Formula & Space group & System & Method & Remark & Result \\
\hline
Zr$_{2}$TeSe & Amm2 & - & DFT-LDA & - & calculated band gap 0.00 eV \\
Hf$_{2}$Ti$_{3}$Al$_{2}$C$_{3}$ & R3m & nitrogen-on-carbon substitution (next to 6 Hf), 1 of 12 replaced & r2SCAN+SOC & - & density of states within about 0.4 eV of the Fermi level 0.309 states/eV per atom \\
Nb2S & P4/nmm & - & r2SCAN+D3(BJ) & - & density of states within about 0.4 eV of the Fermi level 0.542 states/eV per atom \\
Hf2Ir2CoNiAlGa & I212121 & - & DFT (PBEsol) & - & net moment 0.14 μB/atom \\
Ti$_{4}$Nb$_{4}$Ir & I4/mmm & (110) surface, 13.6 Å thin film & hybrid DFT (HSE06) & - & density of states within about 0.2 eV of the Fermi level 0.996 states/eV per atom \\
Zr6Ru5Pd & Immm & (001) surface, 20.7 Å film & r2SCAN+rVV10 & - & work function 4.22 eV \\
Ti$_{4}$Mo$_{5}$ & Fmmm & - & DFT (PBEsol) & - & density of states within about 0.4 eV of the Fermi level 1.211 states/eV per atom \\
Cs6Sn2Bi3Sb3 & P1 & - & DFT (PBEsol) & doubtful: it relaxed to a cell whose proportions differ from the given one's by over 8% & energy of formation -0.37 eV/atom \\
PtNb2Te6 & C2/m & sheet, 2 layers & r2SCAN+rVV10 & - & work function 4.80 eV \\
Pb7Se5Te2 & C2/m & neutral Pb vacancy (site 4 of 4), 42-atom cell, from the pure elements & MACE-MPA-0 (machine-learned potential) & - & defect formation energy 1.41 eV \\
Ti$_{3}$Sn & Pm$\bar{3}$m & bismuth-on-tin substitution, 1 of 8 replaced & hybrid DFT (HSE06) & - & density of states within about 0.4 eV of the Fermi level 0.911 states/eV per atom \\
Ti$_{4}$GaC$_{2}$S & P$\bar{6}$m2 & neutral vacant titanium site (site 1 of 2), pure-element reservoirs, 32-atom supercell & PET-OMat-S (machine-learned potential) & - & defect formation energy 4.51 eV \\